compound & case & theory & remark & Si-29 contact hyperfine constant [MHz] & anisotropic ²⁹Si hyperfine constant b (A∥ = a + 2b) [MHz] \\
\hline
4H-SiC & complex formed by an As substitutional on Si and H in an interstitial position, 4H polytype, charge +1, spin 1/2, on the quasi-cubic site of Si, about Cs symmetry, nucleus: Si with 4 C at 1.87 to 1.89 Å, 3.04 Å from the atom with the most spin, mean of 2 alike & HSE & this charge is never the stable one; the isotropic part lacks core polarization & -22.6 & -2.27 \\